Ba3Ga2Ge2 in Immm, +2.4% biaxial strain in the (001) plane, other dimensions held by LDA => D(E) averaged from about 0.2 eV below to about 0.2 eV above EF 0.346 states/eV per atom